First-principles data

Zr2MoWGe4Si4 in C222 was studied in HSE06 hybrid DFT, where its formation energy equals -0.32 eV/atom.
Within AM05, AgCuZnPbTe4 in I-4 (remark: doubtful: it includes the strain energy of another functional's geometry) is found to have a formation energy of -0.13 eV/atom.
Au2AgZn4 in R-3m was studied in r2SCAN+SOC, where its formation energy equals -0.18 eV/atom.
MgCd4O5 in I-4 was studied in PBEsol+D3(BJ) (remark: doubtful: it includes the strain energy of another functional's geometry), where its formation energy equals -1.32 eV/atom.
Nb2P3 in P-6m2 was studied in rev-vdW-DF2, where its formation energy equals -0.74 eV/atom.
Cs2Au2Zn2TeSe3 in Cm was studied in DFT (PBEsol), where its formation energy equals -0.67 eV/atom.
Within r2SCAN meta-GGA, Cr3Bi2 in R-3m is found to have a formation energy of 0.63 eV/atom.
Within WC, LaY2In3 in P4/mmm is found to have a formation energy of -0.55 eV/atom.
Ti2Pt2InBi in I-42d was studied in HSE06 hybrid DFT, where its formation energy equals -0.78 eV/atom.
Sr2Li2MgO2Se2 in I4/mmm was studied in r2SCAN meta-GGA, where its formation energy equals -2.30 eV/atom.
Within rVV10, YMnSi in P4/nmm is found to have a formation energy of -0.53 eV/atom.
Within DFT (PBEsol), Sr2HfS4 in I4/mmm is found to have a formation energy of -1.87 eV/atom.